| compound | space group | system | method | remark | result |
|---|---|---|---|---|---|
| a single Fe adatom on bare MgO(100) | - | - | transition-state theory on r2SCAN+rVV10 | this method missed its lab check on barriers | hop frequency per pathway in the easiest direction at 25 °C 0.014 s⁻¹; hop frequency per pathway in the easiest direction at 100 °C 9.5 s⁻¹; hop frequency per pathway in the easiest direction at 250 °C 17000 s⁻¹; hop frequency per pathway in the easiest direction at 400 °C 1e+06 s⁻¹ |
| VN | P$\bar{6}$m2, No. 187 | Ni dissolved, rich limits from the elemental reference phases or the onset of spontaneous vacancy formation, neglecting secondary compound phases | PBEsol on r2SCAN geometries | not checked against measurements | activation energy for interstitial diffusion at equilibrium under V-rich conditions, referenced to the most stable site 6.57 eV; activation energy for interstitial diffusion at equilibrium under N-rich conditions, referenced to the most stable site 9.33 eV |